Calculated properties

Within ωB97M-V/C-PCM//B3LYP-D4, Ga–O bond cleavage by HF in the gallium silicate cluster model Ga(OH)2(H2O)-OSi(OH)3 in aqueous solution (pathway with the entering group first bound to the metal, at 1 M etchant with 3 more explicit waters) (remark: this method missed its lab check; includes the metal's uptake of water; the metal may hold too few waters; forms with a further bridge, which can be much lower, were left out) is found to have a free energy of the product complex with respect to the isolated reactants at 25 °C of -25.4 kJ/mol.

Within DFT-LDA, polar orthorhombic (Pca21) ZrO2 with Al on 12.5% of the cation sites and compensating vacancies on 3.12% of the O sites ((111) film, +2% biaxial strain, Zr28Al4O62 SQS cell, homogeneous polarization switching via Pbcm with O crossing the cation planes) (remark: not checked against measurements; the polar phase is strongly distorted) is found to have an activation barrier for ferroelectric switching of 144.5 meV per formula unit, an energy of the switched state relative to the initial state, with the dopant sites unchanged of 19.3 meV per formula unit and a half the switched polarization along c of 81.6 μC cm⁻².

Within r2SCAN+rVV10//rev-vdW-DF2, SiH3SiH2 adsorbed on Co/Si-terminated CoSi(100) precovered with 1.9 (EtCp) per nm² (1.56 nm² cell) (remark: the same calculation in rev-vdW-DF2 missed its lab check on clean surfaces; the slab's lower magnetic state isn't used) is found to have a formation energy relative to SiH4(g) and H2(g) of -2.79 eV.

Within hybrid DFT (HSE06), a complex of a substitutional Al impurity at the Ga site and a substitutional Zn impurity at the Ga site in monoclinic gallium sesquioxide (charge 0, spin 1/2, on the Ga site with 4 O at a mean 1.84 Å and the Ga site with 6 O at a mean 2.00 Å, about C1 symmetry, nucleus: Al with 6 O at 1.87 to 1.99 Å, part of the defect, 1.96 Å from the atom with the most spin) is found to have a ²⁷Al nuclear quadrupole coupling constant (NQCC) of 2.73 MHz, an EFG asymmetry (Vxx − Vyy)/Vzz of 0.75, a Voronoi spin population of the atom of -0.006 electrons, an atomic s spin population ρs (PAW sphere) of -0.002 electrons, a p-projected spin magnetization within the atom's PAW sphere of -0.003 electrons and a Nd↑ − Nd↓ in the atom's PAW sphere of -0.001 electrons.

Within r2SCAN+rVV10, a free-standing (-111) film of 6 cation layers cut from monoclinic (P21/c) ZrO2 (bare, doped with 2 Ga for Zr and 1 O vacancy per 44 Å² cell, dopants in the outermost cation layer) (remark: this method missed its lab check) is found to have a Ga segregation energy relative to the film centre, negative when favourable of -0.745 eV per Ga.

A Ru atom (in a molecule with no bond to the surface; bonded to 10 C) of intact adsorbed (benzene)(1,3-cyclohexadiene)ruthenium on amorphous Al2O3 with 7.2 OH per nm² (coverage 0.90 per nm²) was studied in r2SCAN+rVV10 (remark: one small patch, and a learned potential made the glass; the surface is metastable, as it has a lower form), where its shortest Ru–C bond equals 2.12 angstrom, its max. Ru-C bond distance equals 2.25 angstrom and its vertical position with respect to the top non-H surface atom prior to adsorption equals 1.5 angstrom.

Within r2SCAN+rVV10, polar orthorhombic (Pca21) HfO2 with Be on 3.12% of the cation sites and compensating vacancies on 1.56% of the O sites (ε = -2% (biaxial), (111) film, Hf31BeO63 SQS supercell, uniform P reversal along the tetragonal-mediated path) (remark: not checked against measurements; the tetragonal structure is distorted) is found to have an activation barrier for ferroelectric switching of 53.3 meV per formula unit, an energy of the switched state relative to the initial state, with the dopant sites unchanged of -1.5 meV per formula unit, a half the switched polarization along c of 53.9 μC cm⁻² and a Ps along the film normal of 32.2 μC cm⁻².

An O atom (bonded to 2 In and 1 Zn; 3.80 Å from the defect) at an O vacancy (charge 0; the missing O was bonded to 2 In and 2 Zn; nearest metals Zn at 1.4 Å, In at 1.8 Å, Zn at 2.3 Å, In at 3.1 Å and Zn at 3.2 Å) in amorphous In-Ga-Zn oxide (In:Ga:Zn = 1:3:2) was studied in LAK on r2SCAN geometries (remark: such values missed their lab check; a learned potential made the glass), where its ¹⁷O quadrupole coupling constant (C_Q) equals 4.90 MHz.

An I atom (bonded to Zr of the surface) of intact adsorbed SiH2I2 on pristine monoclinic ZrO2(-111) (coverage 0.75 × 10¹⁴ cm⁻²) was studied in PBEsol ΔSCF on r2SCAN+rVV10 geometries (remark: not checked against measurements; partly dissociated, with a bond stretched by over 18%; at best metastable, as a reacted form is lower), where its chemical shift ΔEb of the iodine 3d5/2 binding energy relative to iodine bonded to silicon in SiH2I2 vapour equals -2.39 eV.

the reaction of H3O⁺(aq) with the SiO2 model cluster Si(OSiH3)(OH)2-OSiH3 that hydrolyzes the Si–O bond (A-type (associative) path, +1 explicit H2O, 1 M etchant) was studied in ωB97M-V/C-PCM//B3LYP-D4 (remark: this method missed its lab check; with so few waters the separated reactants lie too high, so the etchant seems too reactive), where its free energy of the pre-reaction complex with respect to the isolated reactants at 25 °C equals 21.3 kJ/mol, its G_rel of the intermediate (adduct, 25 °C, separated reactants as reference) equals 66.7 kJ/mol, its Gibbs free energy of TS2 (Si–O bond cleavage with H transfer) relative to the separated reactants at 25 °C equals 72.8 kJ/mol and its free energy of the product complex with respect to the isolated reactants at 25 °C equals 49.6 kJ/mol.

the reaction Ni(acac)2(g) → Ni(s) + 5/2 C2H4(g) + 4 CO(g) + CH4(g) (acac: acetylacetonate) was studied in CCSD(T) with measured sublimation enthalpies, where its ΔH(298 K) of reaction equals 3.63 eV.

Within RPBE, interfacial Ag in the Mo(110)/N-TaN(0001) coincidence interface (N-terminated TaN, WC structure type) (one solute atom per 1.05 nm², with TaN strained 1.4% and -0.7% to fit a 15:14 surface-cell match at 0.4° rotation) (remark: the same calculation in r2SCAN missed its lab check; an idealized interface, with no sites tried inside the TaN; the fracture surfaces are metastable) is found to have a Rice-Wang ΔW_sep per solute, solute retained on the cleaved TaN surface (< 0 embrittling) of -0.72 eV.

AlH(EtCp) adsorbed on Al/Ru-terminated RuAl(110) was studied in rev-vdW-DF2 (remark: an adsorbate's ring lies on the surface, and has nearly left its metal; some starts fell apart, so it may be short-lived), where its Al–H bond length in the adsorbate equals 1.94 angstrom.

Within r2SCAN+rVV10, the band of the Sn-O stretch of OH bonded to Sn (the lower in wavenumber of 2 such; one mode per cell) at the reacting site before the step Sn-O-H* + HfCl4 → Sn-O-HfCl3* + HCl (earlier: SnCl4 binds at O-H and loses Cl as HCl, then H2O replaces the grafted group's Cl with OH, releasing HCl (three times)) on α-cristobalite SiO2(101) surface with 4.9 single silanol groups per nm² (computational cell 1.6 nm² in area) is found to have a mean bond length ⟨r⟩ of the stretching bonds of 1.988 angstrom and a Cartesian spring constant between the bonded atoms along the internuclear axis of 15.7 eV/Å².

Within rev-vdW-DF2, a single platinum adatom on a bare RuO2(110) surface (remark: the same calculation in r2SCAN+rVV10 missed its lab check on barriers; the search for paths was incomplete; a saddle lies slightly off the traced path) is found to have a hopping barrier along the easiest diffusion direction of 0.831 eV and a surface migration energy by the hopping mechanism, second easiest direction of 0.896 eV.

Within hybrid DFT (HSE06), a complex of a substitutional Al impurity at the Zr site and a substitutional Y impurity at the Zr site in ordered Hf0.5Zr0.5O2 [Pc, monoclinic] (ordered alloy, lowest-energy configuration for each charge state) (remark: the pair may not be bound; not checked against measurements) is found to have a shift of the defect formation energy on -1.5% hydrostatic volume change, q = -2, Fermi level pinned at the valence band maximum of 90 meV, a shift of the defect formation energy on +1.5% hydrostatic volume change, q = -2, Fermi level pinned at the valence band maximum of -91 meV, an E_form(ε_biax = -2%) − E_form(ε_biax = 0), (001) plane, q = -2, EF = EV of 100 meV, an E_form(ε_biax = +2%) − E_form(ε_biax = 0), (001) plane, q = -2, EF = EV of -180 meV, a ΔE^f (q = -2, EF = Ev, σ ∥ [100], ε = -1%) of 4 meV and a ΔE^f (q = -2, EF = Ev, σ ∥ [100], ε = +1%) of -17 meV.